DFT results

When RuGe (R-3m) is calculated with r2SCAN meta-GGA, the ΔH<sub>f</sub> is 0.20 eV/atom.
When ScZrZn<sub>2</sub> (Fm-3m) is calculated with DFT-LDA, the ΔH<sub>f</sub> is -0.28 eV/atom.